When Pb substituting for Sc (Pb_Sc) in YScIn2N4 [P2/m] (site fraction 1/4) is calculated with AM05 (remark: doubtful), the net spin moment of the cell is 0.357 μB and the largest spin moment on one atom is 0.062 μB. We ran PET-OMAD-S (machine-learned potential) on Nb substituting for Mo in TiMoC2 [R-3m] (1 in 7) and found that its substitution energy is -1.24 eV. When a (100) slab of Sr2Zr2Sb2OF2 [I4/mmm] (film thickness 6.5 Å) is calculated with r2SCAN, the density of states within about 0.2 eV of the Fermi level is 0.367 states/eV per atom. When a (110) slab of CoCu3Al [I4mm] (film thickness 7.5 Å) is calculated with HSE06 (remark: doubtful: the result may owe much to the strain of another method's geometry), the magnetic moment is 0.42 μB per atom. We ran PBEsol on Sr6AlInO2 [Fm-3m] and found that its longitudinal speed of sound in a polycrystal is 4.081 km/s, its transverse speed of sound in a polycrystal is 2.236 km/s and its elastic Debye temperature is 247.1 K. When Be2SnPbPAs3 [P1] is calculated with PBEsol, the density of states within about 0.4 eV of the Fermi level is 0.066 states/eV per atom and the energy of mixing from Be2Sn2PAs3 and Be2Pb2PAs3 in the C2 structure is 1.249 meV/atom. When Nb8Ni [I4/mmm] is calculated with HSE06, the calculated band gap is 0.00 eV. When a (100) slab of SrMgAu5 [I-4m2] (film thickness 10.7 Å) is calculated with r2SCAN, the mean distance to the nearest neighbour is 2.825 Å, the distance between the film's outermost nuclei is 9.773 Å and the shortest distance between two atoms is 2.677 Å. We ran HSE12s on a (010) slab of FeIr5 [Cm] (film thickness 5.4 Å) (remark: doubtful) and found that its work function is 4.94 eV. When Si substituting for Ga (Si_Ga) (site 3 of 3) in YCu6Ga6 [C2/m] (site fraction 1/12) is calculated with HSE06, the density of states within about 0.4 eV of the Fermi level is 0.205 states/eV per atom. We ran PET-MAD-S 1.6 (machine-learned potential) on SrAu2SnSe2S2 [C2] (remark: doubtful: it relaxed to a cell whose proportions differ from the given one's by over 8%) and found that its volume is 27.7 Å³ per atom. When T-yttrium niobate is calculated with SCAN+rVV10 (remark: doubtful: it includes the strain energy of another functional's geometry), the formation energy is -3.60 eV per atom. When TaRuFeAl [F-43m] is calculated with r2SCAN+rVV10, the calculated band gap is 0.48 eV. We ran r2SCAN on a (001) film of Rh4Pd (about 14 Å thick ({110} on the underlying cubic axes), with Ir for the outermost Rh) and found that its work function is 5.22 eV. When Bi substituting for Sn in U2Ru2Sn [P4/mbm] (1 in 6) is calculated with PET-OMat-S (machine-learned potential), the substitution energy is 0.58 eV. We ran SCAN on Re substituting for Se in β-InSe [P63/mmc] (25% Re) and found that its calculated gap between filled and empty levels is 0.000 eV.